bare amorphous InGaZnO4, band of the rock of CH3 bonded to Al (mixed with the Al-C stretch of CH3 bonded to Al; the 3rd highest in wavenumber of 4 such; one mode per cell) at the reacting site before the step AlMe2* → AlMe* + Me* (earlier: AlMe3 monomer dissociates at its bond to Me), 1.2 nm² cell
functional: DFT (PBEsol)
remark: not checked against measurements; one small patch, and a learned potential made the glass; rough, from few k-points
in-plane infrared intensity I_x + I_y per cell: 12 km/mol

the reaction N2H4* → 2 NH2* on Ru(0001) precovered with 2.0 tmm per nm², 1.02 nm² cell, tmm: trimethylenemethane
functional: optB88-vdW//rev-vdW-DF2
remark: the same calculation in rev-vdW-DF2 missed its lab check on clean surfaces' barriers
activation barrier relative to the adsorbed reactant: 0.25 eV
E_a of the reverse step, with the products adsorbed apart as the reference: 2.11 eV
ΔE_a,app (covered − clean), with gas-phase reference states: 0.37 eV

a-InGaO (In:Ga = 1:2), O atom (bonded to 1 In and 2 Ga; 3.00 Å from the defect) at an O vacancy (charge 0; the missing O was bonded to 2 In and 1 Ga; nearest metals In at 1.8 Å, Ga at 1.8 Å, In at 2.5 Å, Ga at 3.6 Å and Ga at 3.6 Å)
functional: LAK on r2SCAN geometries
remark: such values missed their lab check; a learned potential made the glass
¹⁷O quadrupole coupling C_Q (eQV_zz/h): 5.93 MHz

bare GaN (10-10) substrate, surface Ga atom (bonded to 3 N, and to O of the adsorbate; 0.1 Å below the adsorbate-free surface's top heavy atom) beside intact adsorbed H2O2, coverage = 1.01/nm2
functional: PBEsol ΔSCF on r2SCAN+rVV10 geometries
remark: its lab check passed, but had no case like this; its calibration, in a metal, may not carry over; at best metastable, as a reacted form is lower
binding energy E_b of the gallium 2p3/2 level with respect to the vacuum level of the surface without adsorbates (calibrated to one measured line): 1121.93 eV

baddeleyite-type HfO2, Sr–Nb complex (Sr_Hf–Nb_Hf), charge -2, spin 1/2, about C1 symmetry, nucleus: Nb with 7 O at 1.93 to 2.32 Å, part of the defect and with the most spin
functional: hybrid DFT (HSE06)
remark: transition-metal guests' couplings missed their lab check; the orbital term is left out, and may be large
dipolar ⁹³Nb hyperfine coupling T (A∥ = A_iso + 2T): -102 MHz

an O dangling bond (backed by one Al) with F in place of the O near the interface of amorphous Al2O3 on monolayer WSe2, 1.0 Å into the amorphous Al2O3 from interface 2
functional: HSE06+D3(BJ)
remark: one site in one model
total spin magnetisation in charge state 0: 0.00 μ_B
shortest bond length of the F atom, to Al, charge state 0: 1.696 Å
IAO atomic charge of F for the defect in charge state 0: -0.59 e

thermal ALD of CoSi2 on Co/Si-terminated CoSi2(110) using Co(CO)3(NO), SiCl4 and H2 in sequence, doses: 10 Pa for 2 s then 100 Pa for 10 s then 100 Pa for 10 s, with 5 s purges
functional: a mean-field microkinetic model on rev-vdW-DF2 (worse than guessing on published processes)
remark: this model missed its lab check; the model has no sink for the precursor's carbon, so any that stays limits growth; saturation is unsure, as dense layers rebuild the surface; self-limited growth, with solid Si3N4 favoured
net areal density of Co atoms added per cycle at 400 °C: 0.28 atoms/nm²
net areal density of Si atoms added per cycle at 400 °C: 0.56 atoms/nm²

beta-Si3N4 (space group P63/m), Rh on Si's site, charge -1, spin 1, about C1 symmetry, nucleus: N with 2 Si at 1.67 to 1.68 Å and 1 Rh at 1.91 Å, 1.91 Å from the atom with the most spin
functional: hybrid DFT (HSE06)
isotropic ¹⁴N hfcc: 7.80 MHz
¹⁴N anisotropic hyperfine constant b (A∥ = a + 2b): -2.49 MHz
C_Q(¹⁴N): -1.73 MHz
η_EFG: 0.68
Voronoi spin population of the atom: 0.190 electrons
s contribution to the site's PAW-sphere spin magnetisation: 0.007 electrons

non-polar orthorhombic (Pbcn) HfO2 with La on 6.25% of the cation sites and V on 6.25% of the cation sites, stress-free, one quasi-random Hf28La2V2O64 cell
functional: r2SCAN+rVV10
remark: not checked against measurements
calculated band gap (counting any defect levels): 2.5 eV

potassium interstitial in amorphous CaMgSi2O6, charge state 0, averaged over cells
functional: HSE06 on r2SCAN geometries
remark: not checked against measurements; a learned potential made the glass; charge or spin leaves the guest in some cells; an electronic state is unsure; a lower path may be missing
ΔE‡ for 10 Å migration from the lowest-energy site: 2.06 eV

tetragonal ZrO2 in P42/nmc with non-compensating O vacancies at 3.12% of the O sites, lattice-matched to the (111) plane of the polar phase at +2% biaxial strain, in its own lowest-energy orientation, Zr32O62 supercell
functional: HSE06 on r2SCAN+rVV10 geometries
remark: the same calculation in r2SCAN+rVV10 missed its lab check
total energy difference with respect to the Pca2_1 ferroelectric film: 17.4 meV per formula unit

gas-phase reaction Ru(acac)2(CO) + cyclo[NHSiH2NHSiH2] → RuH(cyclo[NSiH2NHSiH2])(acac)2(CO), second reactant: a molecular model of a silazane ring of two Si; surface modeled: silicon nitride; acac: acetylacetonate
functional: transition-state theory with Eckart tunneling on PBE0-D3(BJ)//ωB97X-D3(BJ)
remark: not checked against measurements; the pair has a much lower bound form, so the molecule may stay on the site instead; a structure keeps a stray imaginary mode
log10(k_∞/cm³ molecule⁻¹ s⁻¹) at 100 °C: -42.2
log10(k_∞/cm³ molecule⁻¹ s⁻¹) at 200 °C: -36.6
log10(k_∞/cm³ molecule⁻¹ s⁻¹) at 300 °C: -32.9
log10(k_∞/cm³ molecule⁻¹ s⁻¹) at 400 °C: -30.2

(30-34) Co surface (space group P63/mmc), vicinal, unreconstructed, terrace plane: (10-11), terrace termination: short d_12, edge termination: 2nd lowest PBEsol energy, min. CN: 7 (Co)
functional: RPBE on rescaled PBEsol geometries
remark: not checked against measurements
work function φ: 4.5 eV
expt.: Co (hcp, P63/mmc): work function 5 eV

m-HfO2(001) on a-SiO2, Hf atom (bonded to 5 O at 1.98 to 2.26 Å and 1 Hf at 3.23 Å; 1.8 Å from the defect's centre; 1.6 Å into the monoclinic HfO2 from the interface) at an O vacancy (charge 0; 0.8 Å into the monoclinic HfO2 from the interface) in a stack
functional: HSE06 ΔSCF
remark: atoms' shifts narrowly missed their lab check; one small model of the interface; the frozen core made Hf's shifts 21% too large in test molecules
Hf 4f core-electron binding energy (CEBE) minus its mean inside the monoclinic HfO2 without the defect: -0.46 eV

SiCl3I_ads → SiCl2I_ads + Cl_ads on silicon-terminated Mo5Si3(110)
functional: rev-vdW-DF2
remark: not checked against measurements
Δ_rE for separately adsorbed species: -1.56 eV

SnSSe(S-Sn-Se)/SnS2 in AbC BcA stacking, SnSSe on top and its atoms listed from the bottom, anion positions in capital letters, lowest plane first, strained to remove the lattice mismatch
functional: optB86b-vdW
remark: not checked against measurements
valence band edge referenced to the upper vacuum level: -5.995 eV
conduction band edge E_c relative to the vacuum level on the upper side: -5.368 eV